Calculated properties

Fe3Cu2Co2 (C2/m) by PBEsol+SOC -> calculated band gap 0.00 eV
BaNiTe<sub>2</sub>O<sub>8</sub> (R-3) by HSE -> largest spin moment on one atom 1.725 μB, median energy of the optical transitions 9.883 eV